Computed values

With PBEsol, we obtain for t-phase Hf₀.₅Zr₀.₅O₂ (P42/nmc) with 6.25% Lu (cation-site basis) and 1.56% compensating O vacancies (O-site basis) (Hf₁₅Zr₁₅Lu₂O₆₃ SQS supercell, one configuration, matched to the polar phase's (111) plane at +2% biaxial strain, own lowest-energy orientation) (remark: not checked against measurements; the tetragonal cell is distorted, and is tetragonal only on average) a mean optical permittivity of 5.25.